DFT results

WC gives Cd1 Sb2 Sr2 (No. 36) (keeping the Ba2CdSb2 lattice) a calculated smallest direct gap of 0.524 eV.
revPBE0 gives C3H5N3O8 (No. 36) (-1.5% biaxial (001) strain at constant perpendicular cell length) a calculated smallest direct gap of 6.430 eV.